{"compound": "Sr3SnCl8", "space_group": "Pm", "method": "r²SCAN+rVV10", "density [g/cm³]": 3.63, "energy above competing phases [meV/atom]": 9, "cohesive energy [eV/atom]": 4.15}
{"compound": "Ti4FeSb2", "space_group": "I4/mcm", "method": "r²SCAN", "density [g/cm³]": 6.26, "energy above competing phases [meV/atom]": 33, "cohesive energy [eV/atom]": 4.53, "states at Fermi level [per eV per atom]": 0.56}